First-principles data

(110)-oriented monoclinic BaPt2Sb2 surface in C2/m, 19.1 Å film; LDA (remark: doubtful: it includes the strain energy of another functional's geometry); surface energy: 0.93 J/m2
(100)-oriented tetragonal SrLa2Sn2 surface in P4/mbm, 9.0 Å film; AM05; surface energy: 1.02 J/m2
(110)-oriented tetragonal Ta8Ni surface in I4/mmm, 6.7 Å film; r2SCAN; surface energy: 2.81 J/m2
Cu2InSn in Pmmn, (100) surface, 6.1 Å film; LDA (remark: doubtful: it includes the strain energy of another functional's geometry); surface energy: 1.27 J/m2
ScZnSn in Pnma, (100) surface, 13.3 Å film; r2SCAN+D3(BJ)-ATM; surface energy: 1.44 J/m2
(110)-oriented tetragonal Zr4NbPd3 surface in P4/mmm, 7.2 Å film; PET-MAD-S 1.6 (machine-learned potential); surface energy: 1.71 J/m2
(110)-oriented cubic Ba2As surface in Fm-3m, 8.2 Å film; r2SCAN+SOC (remark: doubtful: it includes the strain energy of another functional's geometry); surface energy: 0.51 J/m2
(001)-oriented monoclinic Ti2Ta2Nb2C3 surface in C2/m, 21.7 Å film; PBEsol; surface energy: 2.69 J/m2